Calculated properties

Crystal; Space group; System; Theory; Magnetic moment of Re (in the lowest state) [μB]; Relaxation volume (in the lowest state) [Å³]; Shortest Re-Al distance (in the lowest state) [Å]; Shortest Re-V distance (in the lowest state) [Å]
V2AlC; P63/mmc; Re migration by the interstitial mechanism; r²SCAN; 0; 17.8; 2.29; 2.49